Simulation summary

Crystal  Space group  Method  Remark  Top optical phonon [cm⁻¹]
GaCdIr2  P4/mmm  HSE  without LO-TO splitting  227